DFT results

With r2SCAN+rVV10, we obtain for the reaction Ga-O + H2O → Ga-OH + H-O of one molecule with one Ga-O bond in Ga2O3 in non-crystalline form (at one 1.93 Å bond picked for a low transition state, with the attacked Ga bonded to 4 O, and the leaving O to 3 Ga at angles of 93° and 137° to the bond, before the molecule comes) (remark: a learned potential made the glass) a net Bader charge of the gallium atom under attack of 1.94 e and an AIM charge on the departing oxygen atom of -1.30 e.
Calculations on the reaction Ga-O + HF → Ga-F + H-O of one molecule with one Ga-O bond in InGaZnO4 in non-crystalline form (at one 1.9 Å bond picked as typical, with the attacked Ga bonded to 5 O, and the leaving O to 1 Ga and 3 In at angles of 95°, 97° and 134° to the bond, before the molecule comes) with r2SCAN+rVV10 (remark: a learned potential made the glass) yield a net Bader charge of the gallium atom under attack of 1.94 e and an AIM charge on the departing oxygen atom of -1.31 e.